Crystal; Symmetry; Case; Method; Remark; Result
diamond cubic elemental silicon; Fd-3m, cubic; carbon-hydrogen pair (C_Si–H_i), charge +1, C3v symmetry, local vibrational mode: the 2nd highest of 4, a bend or wag of H across its bond to C, 2-fold degenerate; r²SCAN; -; "ν_harm 874 cm^-1; harmonic wavenumber for a supercell of 64 lattice sites 883 cm^-1; harmonic wavenumber ν̃ with the defect's carbon-12 atom replaced by carbon-13 870 cm^-1"
amorphous SiO2 with 4.1 OH per nm²; -; "band of the bend of OH bonded to Si (mixed with the Si-O stretch of OH bonded to Si; the 3rd highest in wavenumber of 3 such; 2 modes per cell) at the reacting site after the step O-H* + SiMe3Cl → O-SiMe3* + HCl, 1.5 nm² cell"; rev-vdW-DF2; "such values missed their lab check in r2SCAN+rVV10; one small patch, and a learned potential made the glass; the product may have lower forms"; intensity-weighted centroid of the harmonic frequencies 896 cm^-1